| Compound | Symmetry | Case | Functional | Remark | Result |
|---|---|---|---|---|---|
| VSn3S8 | - | sheet, +3% in-plane biaxial strain | RPBE | doubtful: the cells may be in different spin or electronic states, so their differences needn't come from the stated change | density of states N(E) averaged over approximately E_F ± 0.2 eV 0.343 states/eV per atom; spin polarization P close to the Fermi level 95.85 %; maximum atom-resolved spin moment 0.881 Bohr magnetons |
| PtIrGeSi | Pmn21 | - | DFT (LDA) | - | density of states N(E) averaged over approximately E_F ± 0.2 eV 0.144 states/eV per atom |
| L12 Pt3Ga | - | - | DFT (r2SCAN) | - | density of states N(E) averaged over approximately E_F ± 0.2 eV 0.617 states/eV per atom |
| marcasite-type NiAs2 | - | ε_biax = +0.8% in the (001) plane | DFT-PBE | - | density of states N(E) averaged over approximately E_F ± 0.2 eV 0.425 states/eV per atom; energy difference ΔE with respect to the unstrained lattice 1.237 meV atom⁻¹; avg. in-plane stress (+ = tension) 1.530 GPa |